First-principles data

- Ti2Nb (I4/mmm), (001) face, 8.7 Å film: HISS density of electronic states g(E) within roughly 0.2 eV on either side of the Fermi level 0.941 states/eV per atom